Within DFT-r2SCAN, CsAuF4 (cesium tetrafluoroaurate) (space group Immm) is found to have a magnetic moment of 0.00 Bohr magnetons per atom.

Within r²SCAN+rVV10, TlMnCl3 (thallium manganese chloride) (space group Pnma) is found to have a magnetic moment of 0.00 Bohr magnetons per atom.

LiAlF4 (lithium tetrafluoroaluminate) (space group I-4m2) was studied in DFT-r2SCAN, where its magnetic moment equals 0.00 Bohr magnetons per atom.

Within DFT-r2SCAN, BaFe2SeS3 (space group Cm) is found to have a magnetic moment of 0.00 Bohr magnetons per atom.